First-principles data

Calculations on K₂Cr₂SnO₆ (space group No. 12) with r²SCAN+U yield a shortest Cr–O distance of 2.02 Å, a shortest Sn–O distance of 2.07 Å and a shortest K–O distance of 2.66 Å.

With DFT (r2SCAN), we obtain for SrPt₂Zn₂ (space group No. 139) a 4d-projected local density of states at the Fermi level per eV per strontium atom of 0.30, a 5d-projected local density of states at the Fermi level per eV per platinum atom of 0.12 and a 3d-projected local density of states at the Fermi level per eV per zinc atom of 0.007.

With hybrid DFT (HSE06), we obtain for Ba₄Cr₂NbS₉ (space group No. 150) a calculated smallest direct gap of 1.66 eV.

Calculations on Ni₂PtSi (space group No. 69) with DFT (r2SCAN) yield a real permittivity ε′ at 633 nm of -4.6 and an ε″(633 nm) of 29.

Calculations on La₂TiIr₄Si₃ (space group No. 115) with DFT (r2SCAN) yield a 5d-projected electron count per La site in the occupied bands of 2.2, an occupied La 5d band center relative to the Fermi level of -2.91 eV, a 4f-projected electron count per La site in the occupied bands of 0.2, an occupied La 4f band center relative to the Fermi level of -2.26 eV, a 3d-projected electron count per Ti site in the occupied bands of 2.8 and an occupied Ti 3d band center relative to the Fermi level of -2.42 eV.

Calculations on ZrTaMo₂ (space group No. 44) with DFT (r2SCAN) yield a product of resistivity and electron mean free path along the least favourable axis of 13.9 ×10⁻¹⁶ Ω m².

Calculations on HfCoNiAl (space group No. 216) with DFT (r2SCAN) yield a 5d-projected local density of states at the Fermi level per eV per hafnium atom of 0.31, a 3d-projected local density of states at the Fermi level per eV per cobalt atom of 0.11, a 3d-projected local density of states at the Fermi level per eV per nickel atom of 0.17 and a 3p-projected local density of states at the Fermi level per eV per aluminum atom of 0.14.

With r²SCAN+U, we obtain for RaLa2Mn2O7 (space group I4/mmm) a spontaneous magnetization of 0.57 T and a spin polarization at EF of 100 %.

With DFT (r2SCAN), we obtain for CuScTeO₆ (space group No. 102) an energy offset ΔE to the next same-spin valence band of 0.29 eV.

With DFT (r2SCAN), we obtain for WCo₈ (space group No. 139) a heat of formation of 0.1 eV atom⁻¹.

Calculations on RaFeO₃ (space group No. 160) with r²SCAN+U yield an energy above the convex hull of 0.0 meV atom⁻¹, a mass per unit volume of 7.91 g cm⁻³ and a DFT+SOC formation energy of -2.125 eV atom⁻¹.

With DFT (r2SCAN), we obtain for La2Pd2Si (space group Immm) a volume-normalized absorption cross section of a small nanosphere in water (400–700 nm) of 16 μm²/μm³ and a volume-normalized absorption cross section of a small nanosphere in water (700–1350 nm) of 5.1 μm²/μm³.

Calculations on Cs2KPaF8 (space group I-4m2) with DFT (r2SCAN) yield an energy above the convex hull of 20 meV atom⁻¹, a cohesion energy of 4.93 eV atom⁻¹, a mass per unit volume of 4.59 g cm⁻³ and a DFT+SOC formation energy of -3.639 eV atom⁻¹.

Calculations on MgInF₆ (space group No. 225) with DFT (r2SCAN) yield a calculated bandgap energy of 0.0 eV.

Calculations on Ce2TaNbN6 (space group P21/c) with DFT (r2SCAN) yield a calculated minimum direct band gap with spin-orbit coupling of 0.42 eV.

With DFT (r2SCAN), we obtain for Mn2NiPd5 (space group I4/mmm) an unsigned quadrupole coupling constant (QCC) of Ni of 15.8 MHz and a Ni NQR frequency ν_NQR (highest line) of 7.90 MHz.